First-principles data

ZrIr2Zn(110) (space group #225), 4.4 Å thick by PBEsol -> work function 4.27 eV